Calculated properties

Task: estimate the r2SCAN result for a (100) film of Al2Cu (about 9 Å thick, with In for the outermost Al).
Answer: density of states within about 0.2 eV of the Fermi energy 0.453 states/eV per atom

Task: estimate the PBEsol result for the (001) surface of rock-salt InN in Fm-3m (7.0 Å film) (remark: doubtful).
Answer: density of states within about 0.2 eV of the Fermi energy 0.123 states/eV per atom

Q: What does PBE give for the (100) surface of TiSi in Cmmm (9.0 Å film)?
A: The density of states within about 0.2 eV of the Fermi energy is 0.769 states/eV per atom.

Q: What does LDA give for a film with its surfaces parallel to the (100) planes of Au3In (thickness ~7 Å, Li replacing the outermost Au atoms)?
A: The density of states within about 0.2 eV of the Fermi energy is 0.478 states/eV per atom.

Q: What does PBEsol give for a film with its surfaces parallel to the (110) planes of zirconium carbide (ZrC) (thickness ~8 Å, Nb replacing the outermost Zr atoms)?
A: The density of states within about 0.2 eV of the Fermi energy is 0.453 states/eV per atom.

Task: estimate the PBEsol result for the (100) surface of rammelsbergite (NiAs2) in Pnnm (11.8 Å film).
Answer: density of states within about 0.2 eV of the Fermi energy 0.334 states/eV per atom

Q: What does PBEsol give for the (100) Ti2PtNiSi2 surface in Pmn21, orthorhombic (3.7 Å thick film)?
A: The density of states within about 0.2 eV of the Fermi energy is 0.883 states/eV per atom.

Q: What does PBE give for the (11-20) surface plane of europium digermanide (EuGe2) in P6/mmm, hexagonal (6.6 Å thick film) (remark: doubtful)?
A: The density of states within about 0.2 eV of the Fermi energy is 1.123 states/eV per atom and the spin polarization P close to the Fermi level is 61.95 %.

Q: What does WC give for HfZr2N3 in I4/mmm, tetragonal?
A: The density of states within about 0.2 eV of the Fermi energy is 0.314 states/eV per atom.

Task: estimate the r2SCAN result for the (11-20) Ag2PdSn surface in P3m1, trigonal (7.7 Å thick film) (remark: doubtful).
Answer: density of states within about 0.2 eV of the Fermi energy 0.300 states/eV per atom

Task: estimate the r2SCAN result for a (10-10) film of ZrN (about 11 Å thick).
Answer: density of states within about 0.2 eV of the Fermi energy 0.333 states/eV per atom

Task: estimate the PBEsol result for the (010) HfTa2NbC4 surface in C2/m, monoclinic (6.3 Å thick film).
Answer: density of states within about 0.2 eV of the Fermi energy 0.427 states/eV per atom

Q: What does PBE give for AuAg6 in R-3, rhombohedral?
A: The density of states within about 0.2 eV of the Fermi energy is 0.254 states/eV per atom.

Q: What does LDA give for the (100) surface of D022 TiAl3 in I4/mmm (5.8 Å film)?
A: The density of states within about 0.2 eV of the Fermi energy is 0.892 states/eV per atom.

Q: What does vdW-DF-cx give for In2SbBi in P4mm, tetragonal?
A: The density of states within about 0.2 eV of the Fermi energy is 0.272 states/eV per atom and the ⟨vF⟩ is 6.440 10⁵ m/s.

Task: estimate the r2SCAN result for the (001) PtNi2 surface in Immm, orthorhombic (7.7 Å thick film).
Answer: density of states within about 0.2 eV of the Fermi energy 0.885 states/eV per atom, spin polarization P close to the Fermi level -67.80 % and largest local spin magnetic moment μ_spin 0.987 μB